First-principles data

Calculations on oxygen hopping between interstitial positions in cubic tungsten nitride (WN) in Pm-3m, #221 (O replacing N at rest, the N atom kicked out, gas reference O2 at 1 bar, dilute, no compounds formed) with r2SCAN+rVV10 + harmonic transition-state theory on rescaled r2SCAN geometries and vibrations (remark: not checked against measurements; the lowest interstitial has a host atom off its site, which may take a high barrier to reach; in the undisturbed crystal it would dissolve less, bind to vacancies much more strongly and perhaps move faster; one hop wasn't confirmed by a DFT saddle, so a barrier may be higher; a lower path may have been missed; reaching this path from the most stable site may cost more; beyond the dilute limit, so only a formal value) yield a log10 permeability in atoms/(m·s) at 100 °C of -30.9, a log10 permeability in atoms/(m·s) at 400 °C of -9.2 and a log10 permeability in atoms/(m·s) at 800 °C of 0.9.
With RPBE + harmonic transition-state theory on rescaled r2SCAN geometries and vibrations, we obtain for argon hopping between interstitial positions in cubic hafnium nitride (HfN) in Fm-3m, #225 (resting configuration: Ar substitutes for N and expels it, in Ar gas at 1 bar, ideal dilute solution without compound formation) (remark: not checked against measurements; the small cell strains the interstitial, raising its energy; the small cell strains the saddle, raising its energy; one saddle of the network is mostly a move of host atoms, with an assumed prefactor) a log10 permeability in atoms/(m·s) at 100 °C of -195.7, a log10 permeability in atoms/(m·s) at 400 °C of -101.5 and a log10 permeability in atoms/(m·s) at 800 °C of -57.9.
Calculations on bromine hopping between interstitial positions in tetragonal titanium aluminum nitride (TiAlN2) in I41/amd, #141 (Br on the N site with that N atom displaced, fastest direction, in the (001) plane, 1 bar each of HBr and H2, dilute limit, no compound formation) with RPBE + harmonic transition-state theory on rescaled r2SCAN geometries and vibrations (remark: not checked against measurements; the small cell strains the interstitial, raising its energy; the small cell strains the saddle, raising its energy; one saddle of the network is mostly a move of host atoms, with an assumed prefactor; a lower path may have been missed) yield a log10 permeability in atoms/(m·s) at 100 °C of -168.9, a log10 permeability in atoms/(m·s) at 400 °C of -86.5 and a log10 permeability in atoms/(m·s) at 800 °C of -48.2.
With r2SCAN + harmonic transition-state theory, we obtain for iodine hopping between interstitial positions in hexagonal tantalum nitride (TaN) in P-6m2, #187 (I on the N site with that N atom displaced, fastest direction, in the (001) plane, 1 bar each of HI and H2, dilute limit, no compound formation) (remark: not checked against measurements; the small cell strains the interstitial, raising its energy; the small cell strains the saddle, raising its energy; one saddle of the network is mostly a move of host atoms, with an assumed prefactor; a lower path may have been missed) a log10 permeability in atoms/(m·s) at 100 °C of -281.8, a log10 permeability in atoms/(m·s) at 400 °C of -148.8 and a log10 permeability in atoms/(m·s) at 800 °C of -87.1.
Calculations on S migration by the interstitial mechanism in Ti2N in P42/mnm (at rest S takes a site of N and pushes that atom out, in the fastest direction, along [001], under 1 bar each of H2S and H2, as if the solution stayed dilute and no compound formed) with PBEsol + harmonic transition-state theory on rescaled r2SCAN geometries and vibrations (remark: not checked against measurements; the lowest interstitial has a host atom off its site, which may take a high barrier to reach; in the undisturbed crystal it would dissolve less, bind to vacancies more strongly and perhaps move faster; one saddle of the network is mostly a move of host atoms, with an assumed prefactor; reaching this path from the most stable site may cost more) yield a log10 permeability in atoms/(m·s) at 400 °C of 15.0 and a log10 permeability in atoms/(m·s) at 800 °C of 16.7.
Calculations on fluorine hopping between interstitial positions in cubic Pd in Fm-3m, #225 (p(HF) = p(H2) = 1 bar, assuming a dilute solution and no compound formation) with PBEsol + harmonic transition-state theory on rescaled r2SCAN geometries and vibrations (remark: not checked against measurements; run without spin, though r2SCAN would give the crystal moments) yield a log10 permeability in atoms/(m·s) at 100 °C of -46.1, a log10 permeability in atoms/(m·s) at 400 °C of -17.3 and a log10 permeability in atoms/(m·s) at 800 °C of -3.9.
Calculations on Cl migration by the interstitial mechanism in Ta2C in P-3m1 (at rest Cl takes a site of C and pushes that atom out, in the fastest direction, within the (001) plane, under 1 bar each of HCl and H2, as if the solution stayed dilute and no compound formed) with r2SCAN+rVV10 + harmonic transition-state theory on rescaled r2SCAN geometries and vibrations (remark: not checked against measurements; the lowest interstitial has a host atom off its site, which may take a high barrier to reach; in the undisturbed crystal it would dissolve less, bind to vacancies more strongly and perhaps move faster; one saddle of the network is mostly a move of host atoms, with an assumed prefactor; one hop wasn't confirmed by a DFT saddle, so a barrier may be higher; reaching this path from the most stable site may cost more) yield a log10 permeability in atoms/(m·s) at 100 °C of -89.8, a log10 permeability in atoms/(m·s) at 400 °C of -42.4 and a log10 permeability in atoms/(m·s) at 800 °C of -20.3.
Calculations on fluorine hopping between interstitial positions in orthorhombic iridium silicide (IrSi) in Pnma, #62 (parallel to [010], the direction of highest diffusivity, in 1 bar HF + 1 bar H2, treated as a dilute solid solution with no compound phases, at equilibrium F replaces one Si and pushes it off its site) with r2SCAN+rVV10 + harmonic transition-state theory on rescaled r2SCAN geometries and vibrations (remark: not checked against measurements; the barrier along one axis is at rougher settings; one hop wasn't confirmed by a DFT saddle, so a barrier may be higher) yield a log10 permeability in atoms/(m·s) at 100 °C of -33.1, a log10 permeability in atoms/(m·s) at 400 °C of -10.9 and a log10 permeability in atoms/(m·s) at 800 °C of -0.5.
With PBEsol + harmonic transition-state theory on rescaled r2SCAN geometries and vibrations, we obtain for phosphorus hopping between interstitial positions in cubic OsAl intermetallic in Pm-3m, #221 (P_P2 = 1 bar, hypothetical dilute solution with compound formation suppressed) (remark: not checked against measurements) a log10 permeability in atoms/(m·s) at 100 °C of -22.3, a log10 permeability in atoms/(m·s) at 400 °C of -4.5 and a log10 permeability in atoms/(m·s) at 800 °C of 3.9.
With RPBE + harmonic transition-state theory on rescaled r2SCAN geometries and vibrations, we obtain for argon hopping between interstitial positions in hexagonal Ru in P63/mmc, #194 (maximum over directions in the (001) plane, p(Ar) = 1 bar, assuming infinite dilution and no compound formation) (remark: not checked against measurements; the small cell strains the interstitial, raising its energy; the small cell strains the saddle, raising its energy) a log10 permeability in atoms/(m·s) at 100 °C of -185.9, a log10 permeability in atoms/(m·s) at 400 °C of -96.3 and a log10 permeability in atoms/(m·s) at 800 °C of -54.7.
Calculations on S migration by the interstitial mechanism in ZrN in Fm-3m (at rest S takes a site of N and pushes that atom out, under 1 bar of S2, as if the solution stayed dilute and no compound formed) with PBEsol + harmonic transition-state theory on rescaled r2SCAN geometries and vibrations (remark: not checked against measurements; the lowest interstitial has a host atom off its site, which may take a high barrier to reach; in the undisturbed crystal it would dissolve less, bind to vacancies much more strongly and perhaps move faster; the small cell strains the interstitial, raising its energy; the small cell strains the saddle, raising its energy; a lower path may have been missed) yield a log10 permeability in atoms/(m·s) at 100 °C of -90.0, a log10 permeability in atoms/(m·s) at 400 °C of -42.2 and a log10 permeability in atoms/(m·s) at 800 °C of -20.0.
Calculations on helium hopping between interstitial positions in cubic cobalt silicide (CoSi) in P213, #198 (exposed to helium at 1 bar, assuming the solute remains dilute and no compound precipitates) with RPBE + harmonic transition-state theory on rescaled r2SCAN geometries and vibrations (remark: not checked against measurements) yield a log10 permeability in atoms/(m·s) at 100 °C of -66.2, a log10 permeability in atoms/(m·s) at 400 °C of -29.7 and a log10 permeability in atoms/(m·s) at 800 °C of -12.8.
With r2SCAN + harmonic transition-state theory, we obtain for B migration by the interstitial mechanism in Ni2Al3 in P-3m1 (at rest B takes a site of Ni and pushes that atom out, in the fastest direction, within the (001) plane, under 1 bar each of B2H6 and H2, as if the solution stayed dilute and no compound formed) (remark: not checked against measurements; the lowest interstitial has a host atom off its site, which may take a high barrier to reach; in the undisturbed crystal it would dissolve less, bind to vacancies more strongly and perhaps move faster; reaching this path from the most stable site may cost more; beyond the dilute limit, so only a formal value) a log10 permeability in atoms/(m·s) at 800 °C of 16.5.